Calculated properties

Crystal; Space group; Functional; Theoretical least direct gap [eV]
cubic Na4Li3Mo3O12Cl; P-43n, no. 218; HSE06; 6.22